Calculated properties

formula, space group, case, method, calculated min. direct gap [eV], experiment
MgSnP2, I-42d, -, PBEsol, 1.200, -
trigonal Al1 As1 B2 P2, P3m1, "(11-20) facet, 6.7 Å film", r²SCAN, 0.784, -
greenockite (CdS), -, "(11-20) facet, 8.4 Å film", HSE06, 2.842, "bulk CdS (greenockite, P63mc): band gap 2.4 eV"
ordered Zr0.5Ti0.5O2, -, "film with its surfaces parallel to the (100) planes, about 10 Å thick, with S for the outermost O", HSE06, 3.812, -
rhombohedral ordered In0.2Ga0.8P, R3m, -, LDA, 1.073, -
orthorhombic Al2 Ga2 N3 P1, Fmm2, "(1 1 0) facet, 11.9 Å film", HSE06@PBE, 1.840, -
3C-SiC, F-43m, "(1 1 0) facet, 15.4 Å film, hydrogen-capped", PBEsol, 1.574, "bulk SiC (cubic, F-43m): smallest direct gap 6.0 eV (300 K)"
SnGe2Te3, Cm, "(010) surface, 8.6 Å film", HSE06, 1.286, -
rhombohedral ordered Sc0.5In0.5N, R-3m, "(10-10) facet, 3.8 Å film", PBEsol, 0.420, -
α-SnSe, Pnma, "sheet, 1 layer", HSE06@PBE, 1.454, "bulk SnSe (orthorhombic, Pnma): smallest direct gap 1.2 eV (300 K)"
monoclinic Bi1 Sb3 Se2 Te4, Cm, "nanosheet, 2 layers", PBE0@PBE, 1.136, -
BaMg2P2, P-3m1, "(11-20) surface, 13.2 Å film", PBE0@PBE, 2.914, -
tetragonal In1 K1 Te2, I4/mcm, "(1 0 1) facet, 8.3 Å film", PBEsol, 1.430, -
trigonal As2 Ga2 In1 Sb1, P3m1, "(11-20) facet, 6.4 Å film", AM05, 0.669, -
trigonal As1 In3 N1 P1, P3m1, "(11-20) facet, 6.0 Å film", r2SCAN+rVV10, 0.926, -
monoclinic ordered Sb2S1.5Se0.5Te, Pm, -, PBE+D3(BJ), 0.202, -